Computed values

formula; space group; theory; result
cubic perovskite potassium trifluoromanganate; -; r²SCAN+U; "V_zz at the K nucleus 0.00 ×10²¹ V/m²; V_zz at the Mn nucleus 0.00 ×10²¹ V/m²; V_zz at the F nucleus 5.73 ×10²¹ V/m²; electric field gradient asymmetry η at the fluorine nucleus 0.00"
LaMn3Ti4O12; Im-3; hybrid DFT (HSE06); "maximum absolute local magnetic moment on Mn (atomic-sphere integration) 4.19 μB; maximum absolute local magnetic moment on Ti (atomic-sphere integration) 0.15 μB"
Tb3YS6; R-3; r²SCAN+rVV10; "distance between the nearest yttrium and sulfur atoms 2.67 Å; distance between the nearest terbium and sulfur atoms 2.71 Å"
YPd4Au; F-43m; DFT (r2SCAN); density of states at the Fermi energy including spin-orbit interaction 0.51 per eV per atom
Ca2Y4Sb3N2; I4/mmm; r²SCAN+rVV10; "Ca-3d N(E_F) per eV per Ca atom 0.072; Y-4d N(E_F) per eV per Y atom 0.53; Sb-5s N(E_F) per eV per Sb atom 0.003; Sb-5p N(E_F) per eV per Sb atom 0.073; N-2p N(E_F) per eV per N atom 0.038"
La23Mg4Rh7; P63mc; DFT (r2SCAN); "average volume of lanthanum atoms by Bader partitioning 30.7 Å³; average volume of magnesium atoms by Bader partitioning 30.9 Å³; average volume of rhodium atoms by Bader partitioning 30.6 Å³"
Co4InS8; F-43m; DFT (r2SCAN); "ε_2^inter(0.5 eV) 16; ε_2^inter(0.75 eV) 6.6; ε_2^inter(1 eV) 4.9; ε_2^inter(1.25 eV) 6.2; ε_2^inter(1.5 eV) 11; ε_2^inter(2 eV) 11"
Ba2InGa3; Cm; DFT (r2SCAN); single-crystal elastic constant C46 1.0 GPa